Sn7Ge3Si6 (Pm, #6), biaxially strained by -1.5% in the (010) plane
functional: DFT-r2SCAN
density of states N(E) averaged over approximately E_F ± 0.4 eV: 0.117 states/eV per atom
strain energy per atom: 5.008 meV/atom
mean in-plane normal stress in the tension-positive convention: -1.847 GPa